First-principles data

Task: estimate the rev-vdW-DF2 result for the band of the C-C stretch of CH3 bonded to C (mixed with the rock of CH3 bonded to C; skeletal bend at C bonded to three C and N; the highest in wavenumber of 3 such; 4 modes per cell) at the reacting site after the step Si-H* + Mo(NtBu)2(NMe2)2 → Si-Mo(NtBu)2(NMe2)* + HNMe2 on hydrogen-terminated silicon (100)-(2×1) with one hydrogen atom at each end of every dimer (1.2 nm² surface cell) (remark: the product may have lower forms).
Answer: mean harmonic wavenumber weighted by IR intensity 1194 cm-1

Task: estimate the r²SCAN result for an O atom (bonded to 2 In and 1 Ga; 2.47 Å from the defect) at an O vacancy (charge +2; the missing O was bonded to 2 In and 1 Ga; nearest metals Ga at 2.2 Å, In at 2.5 Å, Ga at 2.5 Å, In at 2.9 Å and In at 3.5 Å) in non-crystalline In-Ga oxide of metal composition In:Ga = 1:2 (remark: not checked against measurements; a learned potential made the glass; without the cell's charged background, about 0.2 eV higher per unit of positive charge; with the core hole its sign may differ).
Answer: ΔE$_B$(O 1s, initial state) with respect to the pristine-film O average -0.35 eV and initial-state ΔBE(O 1s) vs. the same atom without the defect 0.54 eV

Q: What does r²SCAN-D4/SMD//B3LYP-D4 with no outer waters give for the equilibrium [SiO(OH)$_3$]⁻ + C$_9$H$_7$NO ⇌ [Si(C$_9$H$_6$NO)(OH)$_4$]⁻ in aqueous solution (ligand, in any protonation state: 8-hydroxyquinolinate) (remark: not checked against measurements, and ωB97M-V/SMD's mean absolute error on binding constants is 9.3 log units)?
A: The base-10 logarithm of the equilibrium constant at 25 °C is -3.5.

Task: estimate the r²SCAN result for the H–P complex (H$_{\mathrm{i}}$–P$_{\mathrm{Si}}$) in α-quartz silicon(IV) oxide in P3$_2$21 (total magnetic moment 1 μB for q = -1 and 0 μB for q = -2, metastable configuration at q = -2) (remark: one charge is never the lowest (negative U); the pair isn't bound at some charges).
Answer: offset ΔQ of the potential energy curve minima for charge states -1 and -2 5.87 amu^½ Å and largest single-atom relaxation between charge states -1 and -2 0.78 Å

Task: estimate the optB88-vdW//rev-vdW-DF2 result for the dissociation of adsorbed Si$_3$H$_8$ into adsorbed SiH$_3$SiH$_2$ and SiH$_3$ on the Co/Si-terminated CoSi(100) surface bearing 3.4 CH$_2$CHCH$_2$ per nm² (supercell area of 1.17 nm²) (remark: the same calculation in rev-vdW-DF2 missed its lab check on clean surfaces' barriers; the barrier may be far too high, as the path may not begin at the reactant's lowest pose; the layer rearranges into a higher form than its reference, and a lower one may exist; a lower path, on which other bonds change too, may exist).
Answer: transition-state energy referenced to the vapour-phase reactant 0.93 eV and transition-state energy relative to that on the clean surface, both referenced to the gas phase 3.71 eV

Task: estimate the r²SCAN+rVV10//rev-vdW-DF2 result for the reaction Ru(cymene)(tmm)* → Ru(cyclo[C(C(CH3)2)CHCHC(CH3)CHCH])(tmm)* + H* on Ru(0001) precovered with 1.9 tmm per nm² (1.59 nm² cell, cymene: p-cymene, tmm: trimethylenemethane) (remark: the same calculation in rev-vdW-DF2 missed its lab check on clean surfaces' barriers; the barrier may be too high, as the path starts above the reactants' lowest state; any barrier to entering the layer is left out).
Answer: transition-state energy referenced to the vapour-phase reactant -0.48 eV

Task: estimate the DD-PBE0 on HSE06 geometries result for the Si–B complex (Si$_{\mathrm{Hf}}$–B$_{\mathrm{Si}}$) in hafnium(IV) silicate in I4$_1$/amd (charge 0, spin 1/2, about C1 symmetry, nucleus: Si with 5 O at 1.68 to 1.86 Å, part of the defect, 1.68 Å from the atom with the most spin) (remark: a lower, rearranged state exists; the isotropic part lacks core polarization).
Answer: A$_{iso}$(²⁹Si) 40.3 MHz and ²⁹Si dipolar hyperfine coupling T (A∥ = a$_{iso}$ + 2T) 0.96 MHz

Task: estimate the r²SCAN on HSE06 geometries result for the vacancy–S complex (V$_{\mathrm{Si}}$–S$_{\mathrm{C}}$) in 4H-carborundum (4H polytype, charge -1, spin 1/2, on the hexagonal site of C and the quasi-cubic site of Si, about C1 symmetry, nucleus: Si with 4 C at 1.85 to 1.89 Å, 1.85 Å from the atom with the most spin).
Answer: spin-up minus spin-down electron count in the atom's Voronoi cell 0.012 electrons

Q: What does PBEsol on HSE06 geometries give for an Ir-on-Al substitution (Ir$_{\mathrm{Al}}$) in α-aluminum(III) oxide (charge +3, spin 3/2, about C3 symmetry, nucleus: O with 1 Ir at 1.87 Å and 3 Al at 1.93 to 2.12 Å, 1.87 Å from the atom with the most spin, mean of 3 alike)?
A: The isotropic hyperfine parameter a for ¹⁷O is -3.73 MHz, the axial component of the ¹⁷O hyperfine tensor, (A∥ − A$_{iso}$)/2 is 7.61 MHz, the electric quadrupole interaction constant eQV_zz/h of O-17 is -3.61 MHz and the spin-up minus spin-down electron count in the atom's Voronoi cell is 0.282 electrons.

Q: What does GGA-PBEsol give for an ordered alloy formed by replacing 1 out of every 16 Ge atoms with As in germanium in Fd$\bar{3}$m (Ge$_{15}$As (F$\bar{4}$3m), uncharged cell)?
A: The average lattice parameter a referred to the host unit cell is 5.701 Å.

Task: estimate the r²SCAN result for TiAl3 in I4/mmm (D022 structure, in tension along [110], other stresses relaxed) (remark: run without spin, though a magnetic state lies lower at the highest stress).
Answer: σ$_{true}$ at 15% tensile strain 20.7 GPa, σ$_{true}$ at 17.5% tensile strain 21.1 GPa and σ$_{true}$ at 20% tensile strain 20.6 GPa

Q: What does PBE0-D3(BJ)/SMD//B3LYP-D4 with 12 explicit outer waters give for the complex formation step Au(C$_2$H$_3$N$_3$)(OH) + C$_2$H$_2$N$_3$⁻ ⇄ Au(C$_2$H$_2$N$_3$)$_2$⁻ + H$_2$O in aqueous medium (ligand, in any protonation state: 1,2,4-triazole) (remark: the same calculation in ωB97M-V/SMD missed its lab check; the method's mean absolute error on like measurements is 3.3 log units)?
A: The log K for binding at 25 °C is 13.0.

Task: estimate the r²SCAN+rVV10 result for a single F adatom on bare rutile TiO2(110) (remark: not checked against measurements; may depend on the cell and k-mesh; depends on the slab's thickness).
Answer: adsorption energy relative to the free atom (negative = bound) -2.516 eV

Q: What does r²SCAN give for Y in solid solution in copper in Fm$\bar{3}$m (remark: this method missed its lab check on differences between solutes)?
A: The equilibrium activation energy for diffusion by the vacancy mechanism, relative to its most stable site is 1.29 eV.

Q: What does G0W0@ωB97X-D3(BJ)//ωB97X-D3(BJ) give for gaseous GeF(NH2)2 (name: diamidofluorogermanium) (remark: not checked against measurements)?
A: The binding energy of occupied level 13 counted down from the HOMO, degenerate levels counted once is 18.1 eV, the binding energy of occupied level 14 counted down from the HOMO, degenerate levels counted once is 26.8 eV, the binding energy of occupied level 15 counted down from the HOMO, degenerate levels counted once is 27.4 eV and the binding energy of occupied level 16 counted down from the HOMO, degenerate levels counted once is 35.2 eV.

Q: What does r²SCAN+rVV10 give for initially clean Cu$_2$O(111) with 2.4 adsorbed HBr molecules per nm² (1.24 nm² supercell) (remark: a rebuilt layer, which a real surface needn't reach)?
A: The mean Bader charge of added Br bonded to 2 Cu is -0.42 e and the average Br–Cu bond length of added Br bonded to 2 Cu is 2.357 Å.